Crystal, System, Method, Remark, Result
amorphous indium gallium oxide with an atomic In:Ga ratio of 1:5, "Ga atom (bonded to 5 O; 3.88 Å from the defect) at interstitial H (charge +1; as a hydroxyl; nearest metals Ga at 2.2 Å, Ga at 2.5 Å, In at 2.6 Å, Ga at 2.8 Å and Ga at 3.0 Å)", LAK on r2SCAN geometries, such values missed their lab check; a learned potential made the glass, C_Q(⁷¹Ga) 24.9 MHz
amorphous gallium zinc oxide with an atomic Ga:Zn ratio of 2:1, "Ga atom (bonded to 5 O; 2.83 Å from the defect) at interstitial H (charge +1; as a hydroxyl; nearest metals Zn at 2.4 Å, Ga at 2.5 Å, Ga at 2.8 Å, Ga at 2.8 Å and Ga at 2.9 Å)", r²SCAN, "such values missed their lab check; a learned potential made the glass; includes a lasting rearrangement of the glass; the sign means little, as η is near 1", C_Q(⁷¹Ga) 16.4 MHz; EFG asymmetry parameter η 0.95
amorphous In-Ga oxide (In:Ga = 1:2), "Ga atom (bonded to 5 O; 3.89 Å from the defect) at an O vacancy (charge 0; the missing O was bonded to 1 In and 2 Ga; nearest metals Ga at 1.6 Å, In at 1.7 Å, Ga at 1.9 Å, Ga at 3.0 Å and Ga at 3.4 Å)", HSE06 on r2SCAN geometries, "such values missed their lab check; a learned potential made the glass; the sign means little, as η is near 1", C_Q(⁷¹Ga) -10.1 MHz
amorphous Ga2O3, "Ga atom (bonded to 5 O; 3.24 Å from the defect) at an O vacancy (charge +2; the missing O was bonded to 3 Ga; nearest metals Ga at 1.8 Å, Ga at 2.5 Å, Ga at 2.5 Å, Ga at 2.5 Å and Ga at 3.1 Å)", HSE06 on r2SCAN geometries, "such values missed their lab check; a learned potential made the glass; includes a lasting rearrangement of the glass; the sign means little, as η is near 1", C_Q(⁷¹Ga) 16.2 MHz